1. Cu3Al (space group P4/mmm): r2SCAN mean Bader basin volume (Cu) 13.7 Å³, mean Bader basin volume (Al) 7.2 Å³
2. HgCd3As2Br2 (space group Pmma): r²SCAN+rVV10 mean Bader basin volume (Hg) 30.2 Å³, mean Bader basin volume (Cd) 23.5 Å³, mean Bader basin volume (As) 30.8 Å³, mean Bader basin volume (Br) 37.4 Å³
3. In3AsP2 (space group Cc): r²SCAN+rVV10 mean Bader basin volume (In) 22.0 Å³, mean Bader basin volume (As) 32.2 Å³, mean Bader basin volume (P) 29.8 Å³
4. Cu6Ga2Al (space group C2/m): r2SCAN mean Bader basin volume (Cu) 12.8 Å³, mean Bader basin volume (Ga) 13.7 Å³, mean Bader basin volume (Al) 8.0 Å³
5. C15H13Cl3EuN3O (space group P-1): r²SCAN+rVV10 mean Bader basin volume (N) 13.5 Å³, mean Bader basin volume (H) 5.4 Å³, mean Bader basin volume (Eu) 16.0 Å³, mean Bader basin volume (C) 10.2 Å³, mean Bader basin volume (O) 16.4 Å³, mean Bader basin volume (Cl) 32.2 Å³
6. β-dipotassium ditelluride (space group P63/mmc): r²SCAN+rVV10 mean Bader basin volume (K) 23.7 Å³, mean Bader basin volume (Te) 56.1 Å³
7. Sr2Sc2Bi2S (space group I4/mmm): r²SCAN+rVV10 mean Bader basin volume (Sr) 22.3 Å³, mean Bader basin volume (Sc) 13.1 Å³, mean Bader basin volume (Bi) 54.2 Å³, mean Bader basin volume (S) 25.3 Å³
8. C15H24CrN3 (space group R3): r²SCAN+rVV10 mean Bader basin volume (N) 8.5 Å³, mean Bader basin volume (H) 6.2 Å³, mean Bader basin volume (Cr) 8.5 Å³, mean Bader basin volume (C) 11.5 Å³
9. Sc2SnC (space group R-3m): r2SCAN mean Bader basin volume (Sc) 10.9 Å³, mean Bader basin volume (Sn) 33.1 Å³, mean Bader basin volume (C) 18.2 Å³
10. Na4Tl3InO8 (space group R-3m): r2SCAN mean Bader basin volume (Na) 8.1 Å³, mean Bader basin volume (Tl) 15.7 Å³, mean Bader basin volume (In) 12.1 Å³, mean Bader basin volume (O) 14.9 Å³
11. Zr4FeRu3 (space group P4/mmm): r2SCAN mean Bader basin volume (Zr) 13.4 Å³, mean Bader basin volume (Fe) 18.1 Å³, mean Bader basin volume (Ru) 21.6 Å³
12. Li4BiSc3S8 (space group R-3m): r2SCAN mean Bader basin volume (Li) 3.8 Å³, mean Bader basin volume (Bi) 19.6 Å³, mean Bader basin volume (Sc) 10.2 Å³, mean Bader basin volume (S) 29.6 Å³